Calculated properties

Compound	System	Method	Result
the transition state of the gas-phase protolysis AlH(CH3)I + HI → AlHI2 + CH4	singlet path	ωB97X-D3(BJ)	Al-C distance (breaking bond) 2.02 Å; Mayer bond order for the Al-C bond being cleaved 0.88; H-I distance (breaking bond) 1.76 Å; Mayer bond order for the H-I bond being cleaved 0.64; Al-I distance (forming bond) 2.77 Å; MBO of the forming Al–I bond 0.50
reactant complex (RC) for Al(CH3)2Cl + HN(CH3)2 → Al(N(CH3)2)(CH3)Cl + CH4 (protolysis, gas phase)	2S+1 = 1	ωB97X-D3(BJ)	Al-C internuclear distance for the bond broken in going from reactants to products 1.96 Å; Mayer bond index of the Al-C bond that the reaction cleaves 1.07; H-N internuclear distance for the bond broken in going from reactants to products 1.02 Å; Mayer bond index of the H-N bond that the reaction cleaves 0.94; Al-N bond distance (bond that forms during the reaction) 2.04 Å; MBO(Al–N) for the bond formed during the reaction 0.51
the transition state of the gas-phase protolysis AlH(CH3O)(CH3) + CH3OH → AlH(CH3O)2 + CH4	singlet path	ωB97X-D3(BJ)	Al-C distance (breaking bond) 2.12 Å; Mayer bond order for the Al-C bond being cleaved 0.67; H-O distance (breaking bond) 1.20 Å; Mayer bond order for the H-O bond being cleaved 0.45; Al-O distance (forming bond) 1.85 Å; MBO of the forming Al–O bond 0.66
the reactant complex of the gas-phase ligand exchange MoHCp(CO)3 + Al(CH3)3 → MoH(CH3)(CO)3 + Al(CH3)2Cp	singlet	ωB97X-D3(BJ)	Al-C bond distance (bond that forms during the reaction) 3.45 Å; MBO(Al–C) for the bond formed during the reaction 0.00